## Al₂TeSe, ultrathin sheet
PBE+D3(BJ) results
remark: doubtful
ionization potential (IP): 5.37 eV

## tetragonal GaTlSeTe [P4/mbm, No. 127], (1 0 0) surface, 4.2 Å thick film
DFT-PBE results
calculated energy band gap: 0.97 eV

## trigonal NbTa₃Si₄C₈ [P3m1, No. 156], V_C× (site 1 of 8), 48-atom supercell, referenced to the pure elements
PET-MAD-S 1.6 (machine-learned potential) results
energy of formation: 1.26 eV

## InGaAlAs3 [P3m1], (11-20) surface, 6.2 Å film
DFT-PBEsol results
surface energy σ: 0.69 J m⁻²

## cubic GaN, (1 1 0) surface, 9.7 Å thick film
DFT-PBE results
E_vac − E_CBM: 4.30 eV
measured: GaN (P63mc): electron affinity = 4.1 eV (n-type)

## monoclinic GeSiO₄ [P2₁, No. 4], (0 0 1) surface, 14.1 Å thick film
HSE06@PBE results
ionization potential (IP): 9.44 eV

## monoclinic vanadium tin sulfide VSnS₄ [C2/m, No. 12], ultrathin sheet, layer number N = 1
PBE+D3(BJ) results
total magnetic moment per atom: 0.13 μB per atom

## trigonal europium cadmium arsenide EuCd₂As₂ [P3̄m1, No. 164], Ba_Eu, 1 out of 6
LDA+U results
density of states N(E) averaged over approximately E_F ± 0.4 eV: 0.032 states/eV per atom
spin polarization near the Fermi level: 45.91 %
cell spin magnetic moment: 34.96 μ_B
maximum atom-resolved spin moment: 6.752 μ_B

## NaCuO2 [C2/m], (010) surface, 6.9 Å film
WC results
E_vac − E_CBM: 3.67 eV

## Co2Pd [I4/mmm], (110) surface, 7.5 Å film
DFT-PBE results
mean nearest-neighbor separation: 2.424 Å
distance between the top and bottom atomic planes of the slab: 5.876 Å
shortest interatomic distance d_min: 2.317 Å

## wurtzite ZnO [P63mc], (10-10) surface, 11.2 Å film
Tersoff (force field) results
surface energy σ: 0.59 J m⁻²

## trigonal GaInNAs [P3m1, No. 156]
revPBE results
density of states N(E) averaged over approximately E_F ± 0.2 eV: 0.286 states/eV per atom